Q: What does DFT (PBEsol) give for an Er$_{\mathrm{W}}$ center in tetragonal tungsten trioxide [P4/ncc] (x_Er = 12.5%)?
A: The net magnetic moment of the simulation cell (spin only) is 6 μB and the largest atomic spin magnetic moment is 3.123 μB.

Task: estimate the r2SCAN meta-GGA result for the (10-11) surface of V2Mo3 [R-3m] (7.2 Å film).
Answer: work function φ 3.7 eV